Computed values

When a Zn atom (bonded to 4 O; 3.19 Å from the defect) at interstitial H (charge -1; as H on metal; nearest metals Ga at 1.5 Å, Zn at 2.1 Å, Ga at 2.5 Å, Ga at 2.8 Å and Ga at 2.9 Å) in amorphous Ga-Zn oxide (Ga:Zn = 5:1) is calculated with DFT (r2SCAN) (remark: such values missed their lab check; a learned potential made the glass; usually not the lowest form at this charge), the quadrupole coupling C_Q of ⁶⁷Zn is 9.8 MHz and the field-gradient asymmetry η is 0.28.
When the band of the rock of CH2 bonded to C and N (mixed with the rock of CH3 bonded to C; 2 modes per cell) at the reacting site after the step O-H* + SiMe3(NEt2) → O-SiMe2(NEt2)* + CH4 on (101) surface of α-cristobalite SiO<sub>2</sub> with 4.9 Q³ silanols/nm² (1.6 nm² cell) is calculated with r²SCAN+rVV10 (remark: such values missed their lab check in r2SCAN+rVV10; the product may have lower forms), the harmonic wavenumber (intensity-weighted mean) is 804 cm-1 and the harmonic wavenumber with D in place of H is 598 cm-1.